compound, symmetry, system, theory, remark, highest Γ-point phonon frequency [1/cm]
TiSSe, -, freestanding sheet, DFT (r2SCAN), without LO-TO splitting, 369
BeZn3S3Se, P3m1, -, PET-OMAD-S (machine-learned potential), without LO-TO splitting, 570